First-principles data

* one CH4 molecule on free-standing graphene with a six-atom pore (one ring), dissociated and chemisorbed: r2SCAN+rVV10 (remark: one such state, which may not be the lowest) maximum displacement of the membrane atoms 0.22 Å, total spin magnetic moment 0.00 μ_B, max. antiparallel local moment (PAW sphere, absolute value) 0.55 μ_B, maximum local moment magnitude, PAW-sphere integrated 0.55 μ_B